1. NiRh2Ir (I4/mmm): r2SCAN Ni-projected spin moment magnitude from a calculation with spin-orbit coupling 0.62 μB
2. PtPd12Fe3 (P4/mmm): r2SCAN Fe-projected spin moment magnitude from a calculation with spin-orbit coupling 3.56 μB, Pt-projected spin moment magnitude from a calculation with spin-orbit coupling 0.17 μB, net spin magnetic moment including spin–orbit interaction 14.22 μB per formula unit
3. Pt12FeY3 (P4/mmm): r2SCAN Fe-projected spin moment magnitude from a calculation with spin-orbit coupling 3.62 μB
4. Cs2HgU2Te6 (C2/m): r²SCAN+rVV10 U-projected spin moment magnitude from a calculation with spin-orbit coupling 2.07 μB, net spin magnetic moment including spin–orbit interaction 3.83 μB per formula unit